Simulation summary

Formula, Space group, Case, Method, Remark, Result, lab value
Ge3C5, "P-43m, No. 215", -, PET-OMat-S (machine-learned potential), -, V/N 10 A^3/atom, -
KSnI2Br, Amm2, -, GGA-PBEsol, -, V/N 44 A^3/atom, -
Rb2Au2Hf2PN3, "Fmm2, No. 42", -, vdW-DF-cx, -, electron effective mass 0.36 m₀, -
HfWVC3, "P3m1, No. 156", -, GGA-PBE, -, average DOS within approximately ±0.2 eV of the Fermi level 0.469 states/eV per atom; free-carrier plasma energy averaged over all directions 4.243 eV; intraband plasma frequency ω_p (E ∥ ab) 4.445 eV; intraband plasma energy for polarisation parallel to the c axis 3.806 eV; (ρλ)_avg over directions 11.87 10⁻¹⁶ Ω m²; basal-plane ρλ 10.65 10⁻¹⁶ Ω m², -
Cu3VO4, "I-42m, No. 121", under 4 GPa, GGA-PBE, -, a 4.546 Å; lattice parameter c 8.946 Å; D_calc 5.489 g/cc; mean nearest-neighbour (NN) spacing 1.868 Å, -
Fe6PtNi, "P4/mmm, No. 123", under biaxial strain of +2% in the (001) plane, GGA-PBEsol, -, total magnetic moment per atom 2.1 Bohr magnetons per atom, -
AuMn, Pm-3m, -, PW91, not the ground state, total magnetic moment per atom 2.0 Bohr magnetons per atom, -
KFeSe2, "C2/c, No. 15", under biaxial strain of +1.5% in the (001) plane, GGA-PBE, not the ground state, average DOS within approximately ±0.2 eV of the Fermi level 0.442 states/eV per atom; spin polarisation near the Fermi level 56.82 %; highest spin moment of any atom 2.470 Bohr magnetons; elastic strain energy 0.998 meV per atom; mean in-plane stress σ_∥ (positive = tensile) 0.435 GPa, "unstrained KFeSe2 (C2/c): ordered moment 3 μB (for Fe, moment perpendicular to chain)"
AgCoAl, R3m, -, SevenNet-l3i5 (machine-learned potential), -, V/N 15 A^3/atom, -
ThC, "Fm-3m, No. 225", same cell size and shape as ThN, r²SCAN, without LO-TO splitting, top zone-centre optical mode 267 cm⁻¹, -
VO2, -, nanosheet, DFT-LDA, -, total magnetic moment per atom 0.0 Bohr magnetons per atom, -
Ta, Im-3m, -, DFT-LDA, -, average DOS within approximately ±0.2 eV of the Fermi level 1.275 states/eV per atom; average Fermi velocity 6.356 10⁵ m/s, -